Calculated properties

Crystal	Space group	System	Theory	Remark	Result
ordered In0.5Ga0.5Se0.875Te0.125	No. 156	-	r2SCAN+D3(BJ)	-	hole effective mass (harmonic mean over directions) 0.230 mₑ
Rb3SbF6	No. 146	(0001) biaxial strain, ε = +1%	PBEsol	doubtful	hole effective mass (harmonic mean over directions) 5.741 mₑ
Al7P6Sb	No. 8	at 1 GPa	TASK	-	hole effective mass (harmonic mean over directions) 0.363 mₑ
CaGeS2O8	R-3m	-	PBEsol	-	hole effective mass (harmonic mean over directions) 1.335 mₑ
ordered ZnIn1.5Al0.5O4	No. 166	-	PBEsol	doubtful	hole effective mass (harmonic mean over directions) 1.319 mₑ
SnC	P63mc	-	r2SCAN	-	hole effective mass (harmonic mean over directions) 0.237 mₑ
KSrP	P4/nmm	-	r2SCAN	-	hole effective mass (harmonic mean over directions) 0.982 mₑ; optical transition energy (median) 3.962 eV
ordered MgSe0.5S0.5	No. 115	-3% strain along [100], no Poisson relaxation	GLLB-SC	doubtful	hole effective mass (harmonic mean over directions) 0.703 mₑ
ordered Sn0.2Si0.8C	No. 156	-	r2SCAN	-	hole effective mass (harmonic mean over directions) 0.595 mₑ; Voigt–Reuss–Hill shear modulus 163.2 GPa; Hill-averaged Young's modulus 385.9 GPa; elastic tensor component C11 444.5 GPa; elastic tensor component C12 94.96 GPa
Mg2YSbO6	No. 146	with the lattice vectors of Mg2YBiO6	PBEsol	-	hole effective mass (harmonic mean over directions) 3.224 mₑ
Pb3CdSe2Te2	No. 166	(11-20) biaxial strain, ε = -1.5%	r2SCAN	-	hole effective mass (harmonic mean over directions) 0.338 mₑ; ΔE vs. the undeformed cell 2.983 meV atom⁻¹; avg. in-plane stress (+ = tension) -1.046 GPa
GeIn2S4	No. 12	-	MS2	doubtful	hole effective mass (harmonic mean over directions) 0.388 mₑ